Simulation summary

NH₂ adsorbed on Mo(110) with a precoverage of 1.7 C₆H₆ nm⁻² (1.75 nm² cell) was studied in r2SCAN+rVV10//rev-vdW-DF2 (remark: the same calculation in rev-vdW-DF2 missed its lab check on clean surfaces; the clean surface's cell may differ in width), where its change in adsorption energy relative to the clean surface (positive = weaker binding) equals 0.08 eV.

atomic O adsorbed on Ru(0001) precovered with 1.3 dmpd per nm² (1.59 nm² cell, dmpd: 2,4-dimethylpentadienyl) was studied in rev-vdW-DF2 (remark: this method missed its lab check on clean surfaces; the clean surface's cell may differ in width), where its change in adsorption energy relative to the clean surface (positive = weaker binding) equals 0.04 eV.